Relaxed structures from a DFT study of Mo substituting for Si at the coincidence interface of Si-terminated CoSi2(111) with Ru(0001)

They can include metastable forms and reference structures, such as a clean host or a free molecule. Learned potentials proposed many of the starting structures, and made any amorphous part.

A periodic cell (Co35MoRu52Si69), relaxed in r2SCAN with the first 34 atoms held:
157
Lattice="9.3964 3.255 0 -7.5171 6.51 0 5.6379 -1.085 23.7908" pbc="T T T"
Ru 3.912 2.855 18.976
Ru 2.38 4.944 18.976
Ru 4.955 5.226 18.976
Ru 8.289 0.727 19.127
Ru 1.214 2.445 19.085
Ru 6.659 3.095 19.085
Ru 12.126 3.571 19.127
Ru 7.745 5.472 19.127
Ru 3.374 7.486 19.085
Ru 5.478 0.576 19.239
Ru -0.377 4.727 19.239
Ru 6.146 7.722 19.239
Ru 9.387 3.257 19.702
Si 7.393 1.989 21.032
Si 11.482 2.164 21.032
Si -1.889 5.427 21.043
Si 9.285 5.617 21.032
Si 3.792 1.95 21.06
Si 1.656 5.5 21.06
Si 5.798 5.575 21.06
Co 3.749 4.342 21.362
Co 9.461 1.158 21.522
Co 7.531 4.242 21.522
Co 11.167 4.371 21.522
Co 5.596 1.034 21.928
Co -0.04 4.396 21.928
Co 5.69 7.596 21.928
Si 1.897 3.27 22.482
Si 5.603 3.274 22.482
Si 9.387 3.257 22.494
Si 3.747 6.482 22.482
Si 7.528 0.05 22.628
Si 13.093 3.25 22.628
Si 7.539 6.47 22.628
Si -1.886 5.432 0.126
Si 3.773 2.19 0.173
Si 1.872 5.409 0.173
Si 5.61 5.444 0.172
Si -0.008 2.179 0.365
Si -5.642 5.436 0.365
Si -0.003 8.687 0.365
Co -3.72 4.336 0.975
Co 3.75 4.348 0.962
Co -0.02 4.393 0.975
Co -1.917 7.569 0.974
Co 1.915 1.119 1.079
Co 7.468 4.37 1.076
Co 1.876 7.555 1.077
Si 5.599 3.24 1.783
Si -1.871 3.288 1.816
Si 1.868 3.302 1.785
Si 9.39 3.263 1.815
Si -3.75 6.492 1.814
Si -0.035 6.518 1.814
Si 3.789 6.502 1.785
Si -3.756 4.356 3.31
Si 0.002 4.36 3.308
Si 3.757 4.354 3.289
Si -1.883 7.612 3.308
Si 1.889 1.102 3.365
Si 7.515 4.365 3.36
Si 1.875 7.604 3.361
Co -1.881 3.286 4.107
Co 1.89 3.277 4.08
Co 5.625 3.277 4.074
Co 9.4 3.272 4.095
Co -3.745 6.527 4.112
Co -0.012 6.519 4.108
Co 3.761 6.51 4.077
Si 0 2.194 4.833
Si 7.509 2.187 4.824
Si 3.764 8.685 4.832
Si 3.765 2.192 4.899
Si -1.878 5.439 4.899
Si 1.877 5.438 4.878
Si 5.638 5.446 4.878
Si -1.902 3.296 6.403
Si 1.913 3.276 6.368
Si 5.632 3.301 6.365
Si 9.411 3.279 6.375
Si 0.006 6.495 6.398
Si 3.747 6.515 6.37
Si -3.721 6.564 6.397
Co 0.009 2.237 7.119
Co 7.489 2.169 7.105
Co 3.818 8.689 7.121
Co 1.889 5.404 7.212
Co -1.878 5.455 7.229
Co 5.601 5.467 7.211
Co 3.799 2.236 7.269
Si 7.516 4.356 7.821
Si 1.892 7.619 7.819
Si 1.884 1.115 7.859
Si 5.643 1.092 8.024
Si 0.002 4.381 8.02
Si 5.666 7.604 8.024
Si 3.762 4.397 8.057
Si 7.526 2.135 9.341
Si -0.038 2.218 9.352
Si 3.807 8.696 9.356
Si -1.882 5.425 9.488
Si 1.889 5.431 9.503
Si 5.62 5.421 9.5
Mo 3.754 2.235 9.641
Co 7.563 4.297 10.044
Co 1.92 7.665 10.048
Co 1.803 1.091 10.117
Co 5.6 1.001 10.473
Co -0.052 4.464 10.469
Co 5.737 7.555 10.467
Co 3.75 4.372 10.621
Si 3.555 -0.046 10.991
Si 1.612 3.135 10.995
Si 5.945 3.185 10.991
Si 9.371 3.245 10.969
Si 7.613 6.314 10.967
Si 0.158 6.712 10.98
Si 3.704 6.776 10.963
Ru -1.882 5.423 12.312
Ru 7.861 3.957 12.749
Ru 2.011 8.092 12.747
Ru 1.329 0.946 12.773
Ru 4.119 1.199 12.896
Ru 6.734 1.428 12.877
Ru -0.261 3.207 12.874
Ru 0.833 5.575 12.924
Ru 6.282 6.237 12.915
Ru 4.766 8.361 12.877
Ru 2.551 3.456 13.025
Ru 5.101 3.742 13.021
Ru 3.58 5.832 13.029
Ru 2.741 0.241 14.915
Ru 1.119 2.444 14.945
Ru 6.699 3.005 14.943
Ru 9.379 3.25 14.874
Ru 7.799 5.512 14.922
Ru 0.702 7.259 14.923
Ru 3.419 7.563 14.944
Ru 5.505 0.449 14.956
Ru 3.921 2.689 15.034
Ru -0.503 4.756 14.965
Ru 2.242 5.005 15.033
Ru 5.081 5.306 15.031
Ru 6.236 7.806 14.958
Ru 9.505 1.718 17.043
Ru 2.414 3.37 16.97
Ru 5.252 3.669 16.968
Ru 7.991 3.919 17.041
Ru 10.654 4.127 17.044
Ru 3.576 5.983 16.97
Ru 4.072 1.113 17.059
Ru 6.791 1.421 17.081
Ru -0.305 3.163 17.081
Ru -1.892 5.426 17.127
Ru 0.793 5.671 17.057
Ru 6.376 6.233 17.055
Ru 4.752 8.439 17.079

A periodic cell (Co35MoRu52Si69), relaxed in r2SCAN with the first 34 atoms held:
157
Lattice="9.3964 3.255 0 -7.5171 6.51 0 5.6379 -1.085 23.7908" pbc="T T T"
Ru 3.912 2.855 18.976
Ru 2.38 4.944 18.976
Ru 4.955 5.226 18.976
Ru 8.289 0.727 19.127
Ru 1.214 2.445 19.085
Ru 6.659 3.095 19.085
Ru 12.126 3.571 19.127
Ru 7.745 5.472 19.127
Ru 3.374 7.486 19.085
Ru 5.478 0.576 19.239
Ru -0.377 4.727 19.239
Ru 6.146 7.722 19.239
Ru 9.387 3.257 19.702
Si 7.393 1.989 21.032
Si 11.482 2.164 21.032
Si -1.889 5.427 21.043
Si 9.285 5.617 21.032
Si 3.792 1.95 21.06
Si 1.656 5.5 21.06
Si 5.798 5.575 21.06
Co 3.749 4.342 21.362
Co 9.461 1.158 21.522
Co 7.531 4.242 21.522
Co 11.167 4.371 21.522
Co 5.596 1.034 21.928
Co -0.04 4.396 21.928
Co 5.69 7.596 21.928
Si 1.897 3.27 22.482
Si 5.603 3.274 22.482
Si 9.387 3.257 22.494
Si 3.747 6.482 22.482
Si 7.528 0.05 22.628
Si 13.093 3.25 22.628
Si 7.539 6.47 22.628
Si -1.887 5.433 0.125
Si 3.773 2.19 0.172
Si 1.873 5.409 0.173
Si 5.61 5.445 0.172
Si -0.009 2.18 0.366
Si -5.644 5.438 0.365
Si -0.005 8.687 0.364
Co -3.72 4.338 0.973
Co 3.752 4.347 0.961
Co -0.021 4.394 0.976
Co -1.918 7.569 0.975
Co 1.913 1.12 1.08
Co 7.468 4.371 1.078
Co 1.874 7.556 1.076
Si 5.6 3.239 1.78
Si -1.871 3.289 1.813
Si 1.867 3.304 1.784
Si 9.389 3.263 1.814
Si -3.751 6.493 1.813
Si -0.035 6.519 1.815
Si 3.788 6.503 1.782
Si -3.759 4.36 3.308
Si -0.002 4.356 3.312
Si 3.76 4.358 3.289
Si -1.883 7.611 3.309
Si 1.885 1.106 3.366
Si 7.517 4.368 3.365
Si 1.872 7.606 3.36
Co -1.89 3.287 4.108
Co 1.891 3.283 4.076
Co 5.631 3.279 4.07
Co 9.397 3.273 4.097
Co -3.751 6.529 4.109
Co -0.01 6.513 4.109
Co 3.759 6.516 4.069
Si 0.003 2.201 4.838
Si 7.506 2.182 4.83
Si 3.765 8.686 4.833
Si 3.767 2.195 4.88
Si -1.883 5.444 4.896
Si 1.882 5.442 4.878
Si 5.627 5.444 4.877
Si -1.911 3.29 6.399
Si 1.914 3.281 6.372
Si 5.632 3.3 6.362
Si 9.405 3.287 6.376
Si 0.003 6.503 6.401
Si 3.754 6.525 6.367
Si -3.719 6.565 6.398
Co 0.004 2.244 7.146
Co 7.487 2.175 7.117
Co 3.813 8.698 7.123
Co 3.805 2.231 7.217
Co -1.888 5.45 7.222
Co 1.902 5.422 7.208
Co 5.589 5.45 7.209
Si 7.5 4.357 7.842
Si 1.892 7.637 7.823
Si 1.909 1.116 7.854
Si 5.632 1.091 8.014
Si 0.005 4.431 8.011
Si 5.661 7.591 8.021
Si 3.752 4.361 8.063
Si 7.498 2.135 9.365
Si 3.836 8.714 9.374
Mo -0.007 2.218 9.454
Si 3.812 2.211 9.51
Si -1.893 5.44 9.488
Si 5.602 5.41 9.5
Si 1.92 5.456 9.501
Co 1.928 7.676 10.038
Co 1.891 1.109 10.115
Co 7.528 4.286 10.09
Co 5.599 1.005 10.473
Co -0.026 4.487 10.455
Co 5.711 7.565 10.459
Co 3.78 4.365 10.637
Si 1.792 3.214 10.934
Si 5.839 3.172 10.948
Si 3.696 6.748 10.944
Si 3.6 -0.017 10.964
Si 9.407 3.235 10.952
Si 7.557 6.379 10.98
Si 0.167 6.734 10.987
Ru -1.888 5.432 12.298
Ru 2.013 8.09 12.744
Ru 1.353 0.954 12.774
Ru -0.246 3.198 12.842
Ru 7.857 3.942 12.762
Ru 4.114 1.192 12.912
Ru 6.72 1.442 12.872
Ru 0.841 5.567 12.919
Ru 6.275 6.231 12.926
Ru 4.766 8.363 12.871
Ru 2.543 3.45 13.046
Ru 5.115 3.734 13.03
Ru 3.585 5.823 13.023
Ru 2.736 0.239 14.912
Ru 1.109 2.445 14.944
Ru 6.704 3.004 14.941
Ru 9.382 3.25 14.868
Ru 7.803 5.516 14.913
Ru 0.7 7.25 14.918
Ru 3.422 7.562 14.941
Ru 5.505 0.449 14.956
Ru 3.927 2.693 15.042
Ru -0.501 4.75 14.952
Ru 2.244 5.013 15.037
Ru 5.077 5.303 15.038
Ru 6.232 7.809 14.958
Ru 9.506 1.715 17.038
Ru 2.412 3.369 16.968
Ru 5.257 3.668 16.971
Ru 7.992 3.919 17.041
Ru 10.653 4.127 17.045
Ru 3.575 5.985 16.971
Ru 4.072 1.11 17.059
Ru 6.792 1.421 17.079
Ru -0.306 3.163 17.081
Ru -1.888 5.425 17.128
Ru 0.788 5.669 17.057
Ru 6.378 6.234 17.055
Ru 4.751 8.439 17.08

A periodic cell (Co35MoRu52Si69), relaxed in r2SCAN with the first 34 atoms held:
157
Lattice="9.3964 3.255 0 -7.5171 6.51 0 5.6379 -1.085 23.7908" pbc="T T T"
Ru 3.912 2.855 18.976
Ru 2.38 4.944 18.976
Ru 4.955 5.226 18.976
Ru 8.289 0.727 19.127
Ru 1.214 2.445 19.085
Ru 6.659 3.095 19.085
Ru 12.126 3.571 19.127
Ru 7.745 5.472 19.127
Ru 3.374 7.486 19.085
Ru 5.478 0.576 19.239
Ru -0.377 4.727 19.239
Ru 6.146 7.722 19.239
Ru 9.387 3.257 19.702
Si 7.393 1.989 21.032
Si 11.482 2.164 21.032
Si -1.889 5.427 21.043
Si 9.285 5.617 21.032
Si 3.792 1.95 21.06
Si 1.656 5.5 21.06
Si 5.798 5.575 21.06
Co 3.749 4.342 21.362
Co 9.461 1.158 21.522
Co 7.531 4.242 21.522
Co 11.167 4.371 21.522
Co 5.596 1.034 21.928
Co -0.04 4.396 21.928
Co 5.69 7.596 21.928
Si 1.897 3.27 22.482
Si 5.603 3.274 22.482
Si 9.387 3.257 22.494
Si 3.747 6.482 22.482
Si 7.528 0.05 22.628
Si 13.093 3.25 22.628
Si 7.539 6.47 22.628
Si -1.889 5.428 0.125
Si 3.769 2.185 0.17
Si 1.871 5.404 0.171
Si 5.607 5.439 0.17
Si -0.013 2.173 0.363
Si -5.646 5.431 0.364
Si -0.007 8.68 0.363
Co -3.724 4.33 0.971
Co 3.749 4.341 0.961
Co -0.023 4.388 0.972
Co -1.922 7.565 0.972
Co 1.909 1.114 1.074
Co 7.464 4.364 1.074
Co 1.873 7.548 1.073
Si 5.596 3.232 1.78
Si -1.875 3.281 1.808
Si 1.864 3.296 1.779
Si 9.386 3.257 1.81
Si -3.756 6.486 1.806
Si -0.039 6.513 1.807
Si 3.784 6.495 1.779
Si -3.762 4.344 3.304
Si -0.012 4.349 3.304
Si 3.75 4.343 3.286
Si -1.892 7.594 3.304
Si 1.879 1.091 3.355
Si 7.503 4.35 3.355
Si 1.868 7.59 3.354
Co -1.891 3.269 4.101
Co 1.874 3.271 4.069
Co 5.615 3.256 4.071
Co 9.387 3.257 4.087
Co -3.757 6.51 4.101
Co -0.018 6.505 4.101
Co 3.758 6.501 4.069
Si -0.003 2.176 4.822
Si 7.5 2.174 4.821
Si 3.75 8.673 4.821
Si 3.747 2.176 4.871
Si -1.889 5.427 4.894
Si 1.874 5.426 4.871
Si 5.625 5.423 4.871
Si -1.919 3.269 6.385
Si 1.897 3.263 6.362
Si 5.612 3.282 6.364
Si 9.388 3.259 6.369
Si -3.743 6.537 6.385
Si -0.001 6.482 6.384
Si 3.739 6.488 6.362
Co -0.006 2.22 7.106
Co 7.465 2.153 7.104
Co 3.789 8.657 7.104
Co 3.769 2.209 7.205
Co -1.888 5.429 7.247
Co 1.891 5.393 7.204
Co 5.588 5.429 7.206
Si 1.869 1.079 7.827
Si 7.514 4.346 7.827
Si 1.863 7.602 7.826
Si 5.602 1.115 7.996
Si 0.026 4.352 7.996
Si 5.618 7.563 7.997
Si 3.748 4.343 8.05
Si 7.482 2.147 9.352
Si -0.023 2.209 9.353
Si 3.784 8.677 9.351
Si 3.735 2.221 9.5
Si 1.917 5.418 9.497
Si 5.593 5.394 9.499
Mo -1.89 5.428 9.558
Co 1.811 1.065 10.055
Co 7.555 4.306 10.056
Co 1.877 7.662 10.054
Co 5.543 1.07 10.453
Co 0.017 4.426 10.452
Co 5.684 7.534 10.452
Co 3.747 4.345 10.629
Si 1.727 3.067 10.945
Si 5.861 3.231 10.944
Si 3.652 6.733 10.945
Si 3.524 0.002 10.979
Si 9.385 3.258 10.957
Si 7.619 6.322 10.979
Si 0.103 6.708 10.98
Ru -1.89 5.431 12.296
Ru 7.867 3.965 12.749
Ru 2.014 8.1 12.749
Ru 1.358 0.963 12.75
Ru 4.125 1.198 12.922
Ru 6.717 1.458 12.877
Ru -0.235 3.215 12.877
Ru 0.835 5.584 12.922
Ru 6.282 6.244 12.924
Ru 4.761 8.354 12.877
Ru 2.538 3.459 13.03
Ru 5.117 3.738 13.029
Ru 3.588 5.83 13.029
Ru 2.741 0.241 14.921
Ru 1.121 2.442 14.947
Ru 6.707 3.015 14.946
Ru 9.386 3.256 14.869
Ru 7.803 5.519 14.922
Ru 0.702 7.263 14.922
Ru 3.417 7.567 14.946
Ru 5.509 0.455 14.971
Ru 3.916 2.702 15.036
Ru -0.496 4.76 14.974
Ru 2.246 5.016 15.037
Ru 5.084 5.306 15.037
Ru 6.234 7.812 14.971
Ru 9.505 1.722 17.045
Ru 2.412 3.374 16.97
Ru 5.255 3.67 16.97
Ru 7.994 3.922 17.043
Ru 10.656 4.128 17.045
Ru 3.577 5.986 16.971
Ru 4.071 1.117 17.058
Ru 6.794 1.425 17.081
Ru -0.303 3.163 17.081
Ru -1.889 5.428 17.13
Ru 0.794 5.676 17.058
Ru 6.378 6.236 17.057
Ru 4.751 8.441 17.081

A periodic cell (Co35MoRu52Si69), relaxed in r2SCAN with the first 34 atoms held:
157
Lattice="9.3964 3.255 0 -7.5171 6.51 0 5.6379 -1.085 23.7908" pbc="T T T"
Ru 3.912 2.855 18.976
Ru 2.38 4.944 18.976
Ru 4.955 5.226 18.976
Ru 8.289 0.727 19.127
Ru 1.214 2.445 19.085
Ru 6.659 3.095 19.085
Ru 12.126 3.571 19.127
Ru 7.745 5.472 19.127
Ru 3.374 7.486 19.085
Ru 5.478 0.576 19.239
Ru -0.377 4.727 19.239
Ru 6.146 7.722 19.239
Ru 9.387 3.257 19.702
Si 7.393 1.989 21.032
Si 11.482 2.164 21.032
Si -1.889 5.427 21.043
Si 9.285 5.617 21.032
Si 3.792 1.95 21.06
Si 1.656 5.5 21.06
Si 5.798 5.575 21.06
Co 3.749 4.342 21.362
Co 9.461 1.158 21.522
Co 7.531 4.242 21.522
Co 11.167 4.371 21.522
Co 5.596 1.034 21.928
Co -0.04 4.396 21.928
Co 5.69 7.596 21.928
Si 1.897 3.27 22.482
Si 5.603 3.274 22.482
Si 9.387 3.257 22.494
Si 3.747 6.482 22.482
Si 7.528 0.05 22.628
Si 13.093 3.25 22.628
Si 7.539 6.47 22.628
Si -1.889 5.428 0.125
Si 3.77 2.184 0.171
Si 1.87 5.404 0.172
Si 5.607 5.439 0.171
Si -0.012 2.173 0.365
Si -5.647 5.43 0.365
Si -0.008 8.681 0.365
Co -3.724 4.33 0.973
Co 3.748 4.341 0.96
Co -0.023 4.387 0.974
Co -1.922 7.564 0.973
Co 1.91 1.112 1.076
Co 7.464 4.365 1.077
Co 1.87 7.549 1.076
Si 5.596 3.233 1.782
Si -1.875 3.282 1.814
Si 1.863 3.295 1.781
Si 9.385 3.256 1.815
Si -3.755 6.484 1.812
Si -0.041 6.512 1.814
Si 3.783 6.495 1.781
Si -3.766 4.341 3.308
Si -0.009 4.346 3.307
Si 3.749 4.342 3.285
Si -1.892 7.597 3.307
Si 1.879 1.088 3.36
Si 7.504 4.351 3.36
Si 1.865 7.59 3.359
Co -1.893 3.272 4.109
Co 1.881 3.266 4.071
Co 5.615 3.262 4.074
Co 9.387 3.257 4.095
Co -3.755 6.508 4.108
Co -0.021 6.502 4.109
Co 3.751 6.496 4.072
Si -0.005 2.181 4.825
Si 7.496 2.17 4.825
Si 3.754 8.67 4.825
Si 3.753 2.172 4.876
Si -1.891 5.426 4.897
Si 1.867 5.421 4.876
Si 5.624 5.429 4.877
Si -1.926 3.277 6.4
Si 1.9 3.255 6.363
Si 5.615 3.287 6.365
Si 9.387 3.258 6.375
Si -3.735 6.536 6.398
Si -0.006 6.472 6.399
Si 3.732 6.488 6.363
Co 7.464 2.148 7.109
Co -0.01 2.223 7.109
Co 3.791 8.657 7.109
Co 3.783 2.208 7.213
Co -1.89 5.428 7.226
Co 1.883 5.378 7.213
Co 5.58 5.441 7.214
Si 1.869 1.087 7.811
Si 7.506 4.341 7.81
Si 1.869 7.595 7.812
Si 5.603 1.07 8.014
Si -0.014 4.372 8.013
Si 5.653 7.585 8.014
Si 3.749 4.342 8.061
Si 7.475 2.113 9.352
Si -0.047 2.23 9.351
Si 3.815 8.686 9.352
Si 3.777 2.215 9.503
Si -1.89 5.428 9.486
Si 1.891 5.384 9.501
Si 5.577 5.432 9.503
Co 1.83 1.111 10.043
Co 7.506 4.298 10.043
Co 1.907 7.621 10.045
Co 5.569 1.014 10.457
Co -0.046 4.43 10.457
Co 5.72 7.584 10.459
Co 3.747 4.344 10.636
Si 1.713 3.132 10.914
Si 5.811 3.187 10.913
Mo 9.385 3.26 10.936
Si 3.715 6.71 10.915
Si 3.544 0.022 10.953
Si 7.59 6.327 10.954
Si 0.108 6.678 10.954
Ru -1.891 5.431 12.284
Ru 1.416 0.996 12.771
Ru 7.807 3.999 12.768
Ru 2.02 8.032 12.77
Ru 4.124 1.191 12.918
Ru 6.73 1.448 12.854
Ru -0.248 3.208 12.854
Ru 0.832 5.591 12.918
Ru 6.289 6.245 12.92
Ru 4.763 8.37 12.854
Ru 2.535 3.456 13.015
Ru 5.122 3.736 13.015
Ru 3.587 5.835 13.015
Ru 2.746 0.238 14.926
Ru 1.111 2.452 14.947
Ru 6.705 3 14.946
Ru 9.386 3.256 14.902
Ru 7.805 5.524 14.925
Ru 0.698 7.262 14.925
Ru 3.434 7.573 14.947
Ru 5.516 0.455 14.959
Ru 3.919 2.703 15.028
Ru -0.499 4.754 14.961
Ru 2.247 5.013 15.029
Ru 5.081 5.307 15.03
Ru 6.232 7.817 14.96
Ru 9.508 1.715 17.046
Ru 2.414 3.376 16.967
Ru 5.253 3.67 16.966
Ru 7.987 3.922 17.045
Ru 10.66 4.134 17.046
Ru 3.578 5.983 16.968
Ru 4.075 1.119 17.056
Ru 6.794 1.423 17.086
Ru -0.305 3.164 17.087
Ru -1.889 5.428 17.128
Ru 0.794 5.672 17.055
Ru 6.376 6.237 17.055
Ru 4.754 8.442 17.087

A periodic cell (Co35MoRu52Si69), relaxed in r2SCAN with the first 34 atoms held:
157
Lattice="9.3964 3.255 0 -7.5171 6.51 0 5.6379 -1.085 23.7908" pbc="T T T"
Ru 3.912 2.855 18.976
Ru 2.38 4.944 18.976
Ru 4.955 5.226 18.976
Ru 8.289 0.727 19.127
Ru 1.214 2.445 19.085
Ru 6.659 3.095 19.085
Ru 12.126 3.571 19.127
Ru 7.745 5.472 19.127
Ru 3.374 7.486 19.085
Ru 5.478 0.576 19.239
Ru -0.377 4.727 19.239
Ru 6.146 7.722 19.239
Ru 9.387 3.257 19.702
Si 7.393 1.989 21.032
Si 11.482 2.164 21.032
Si -1.889 5.427 21.043
Si 9.285 5.617 21.032
Si 3.792 1.95 21.06
Si 1.656 5.5 21.06
Si 5.798 5.575 21.06
Co 3.749 4.342 21.362
Co 9.461 1.158 21.522
Co 7.531 4.242 21.522
Co 11.167 4.371 21.522
Co 5.596 1.034 21.928
Co -0.04 4.396 21.928
Co 5.69 7.596 21.928
Si 1.897 3.27 22.482
Si 5.603 3.274 22.482
Si 9.387 3.257 22.494
Si 3.747 6.482 22.482
Si 7.528 0.05 22.628
Si 13.093 3.25 22.628
Si 7.539 6.47 22.628
Si -1.873 5.436 0.122
Si 3.784 2.194 0.169
Si 1.888 5.414 0.17
Si 5.623 5.449 0.17
Si 0.008 2.186 0.362
Si -5.625 5.444 0.363
Si 0.014 8.693 0.364
Co -3.703 4.341 0.969
Co 0 4.399 0.971
Co 3.767 4.353 0.96
Co -1.901 7.575 0.967
Co 1.929 1.126 1.077
Co 7.486 4.377 1.073
Co 1.894 7.564 1.074
Si 5.618 3.246 1.771
Si -1.848 3.296 1.805
Si 1.888 3.308 1.785
Si 9.41 3.272 1.814
Si -3.731 6.5 1.804
Si -0.015 6.527 1.803
Si 3.808 6.51 1.776
Si -3.717 4.366 3.3
Si 0.04 4.377 3.301
Si 3.792 4.37 3.285
Si -1.849 7.621 3.298
Si 1.927 1.117 3.36
Si 7.556 4.382 3.354
Si 1.914 7.625 3.355
Co -1.834 3.303 4.093
Co 1.926 3.295 4.079
Co 5.666 3.288 4.057
Co 9.436 3.291 4.097
Co -3.708 6.53 4.097
Co 0.03 6.538 4.092
Co 3.8 6.531 4.064
Si 0.047 2.214 4.841
Si 7.546 2.202 4.818
Si 5.681 5.459 4.837
Si 3.802 8.703 4.828
Si 3.805 2.201 4.857
Si -1.833 5.459 4.882
Si 1.921 5.456 4.858
Si -1.819 3.32 6.378
Si 1.973 3.298 6.378
Si 5.688 3.327 6.351
Si 9.465 3.304 6.376
Si 0.056 6.523 6.38
Si 3.808 6.536 6.358
Si -3.667 6.57 6.383
Co 7.539 2.191 7.102
Co 0.075 2.261 7.139
Co 5.691 5.498 7.144
Co 3.87 8.71 7.118
Co 3.86 2.231 7.179
Co 1.945 5.44 7.179
Co -1.817 5.468 7.211
Si 7.58 4.381 7.812
Si 1.943 7.65 7.809
Si 1.954 1.133 7.858
Si 5.693 1.11 7.993
Si 0.066 4.414 8.009
Si 3.846 4.401 7.978
Si 5.725 7.626 7.998
Si 7.553 2.161 9.344
Si 0.054 2.26 9.39
Si 1.971 5.521 9.448
Si 5.75 5.485 9.416
Si 3.896 8.735 9.361
Si 3.886 2.234 9.451
Si -1.826 5.476 9.464
Co 7.636 4.322 10.032
Co 1.986 7.731 10.033
Co 1.923 1.145 10.126
Co 3.908 4.447 10.36
Co 5.811 7.598 10.444
Co 5.66 1.046 10.453
Co 0.017 4.513 10.487
Si 3.663 0.005 10.929
Mo 1.954 3.308 10.946
Si 5.925 3.252 10.914
Si 3.789 6.763 10.91
Si 9.457 3.305 10.961
Si 7.669 6.345 10.968
Si 0.238 6.777 11.008
Ru -1.887 5.445 12.315
Ru 7.855 3.953 12.731
Ru 2.003 8.089 12.724
Ru 1.311 0.945 12.819
Ru 4.763 8.368 12.85
Ru 4.073 1.191 12.903
Ru 6.707 1.455 12.864
Ru -0.282 3.215 12.895
Ru 0.832 5.546 12.928
Ru 6.271 6.225 12.896
Ru 5.076 3.724 12.984
Ru 3.552 5.793 12.976
Ru 2.44 3.381 13.171
Ru 2.729 0.229 14.922
Ru 5.495 0.437 14.943
Ru 6.677 3.012 14.929
Ru 9.361 3.229 14.883
Ru 7.776 5.501 14.926
Ru 0.688 7.259 14.922
Ru 3.412 7.545 14.915
Ru 6.223 7.801 14.938
Ru 1.063 2.413 15.009
Ru -0.518 4.751 14.979
Ru 5.052 5.294 15.007
Ru 3.942 2.686 15.068
Ru 2.242 5.029 15.06
Ru 9.5 1.7 17.033
Ru 2.409 3.369 16.978
Ru 5.258 3.679 16.974
Ru 7.979 3.906 17.042
Ru 3.583 5.986 16.971
Ru 6.361 6.227 17.048
Ru 4.072 1.101 17.065
Ru 6.783 1.423 17.076
Ru -0.327 3.167 17.094
Ru 10.642 4.101 17.066
Ru -1.901 5.424 17.126
Ru 0.778 5.673 17.061
Ru 4.745 8.43 17.074
